DFT results

* PbHgTe<sub>2</sub> (Pmn2<sub>1</sub>), at 1 GPa: r2SCAN+SOC volume per atom 33.1 Å^3/atom
* Hf2ZrIn (P4/mmm): optB88-vdW volume per atom 22.5 Å^3/atom